Within r2SCAN meta-GGA, Ti₂AlC in P6₃/mmc (MAX structure, stretched along [10-10] with every other stress component held at zero) (remark: not checked against measurements; approximate; only a few wavevectors were tested) is found to have a Cauchy stress at the first lattice instability (soft-phonon type) of 27.9 GPa and a critical engineering tensile strain εc for the first lattice instability of 14.2 %.
Within r2SCAN meta-GGA, Al₃Sc in Pm-3m (L12 structure, P = 4 GPa held constant, [100] uniaxial tension, other stresses relaxed, stress and strain zeroed at the hydrostatic state) (remark: not checked against measurements; approximate; only a few wavevectors were tested) is found to have a Cauchy stress at the first lattice instability (soft-phonon type) of 18.5 GPa and a critical engineering tensile strain εc for the first lattice instability of 14.5 %.
Rh in Fm-3m ([221] tensile deformation with full transverse and shear relaxation) was studied in r2SCAN meta-GGA (remark: not checked against measurements; approximate; only a few wavevectors were tested), where its Cauchy stress at the first lattice instability (soft-phonon type) equals 22.7 GPa and its critical engineering tensile strain εc for the first lattice instability equals 8.0 %.